Computed values

| crystal | space group | functional | result |
|---|---|---|---|
| TiSnO4 | Pbcn | r2SCAN meta-GGA | enthalpy of formation -2.6 eV per atom |
| MnTa3S6 | P6_322 | r2SCAN meta-GGA | K_0 80 GPa |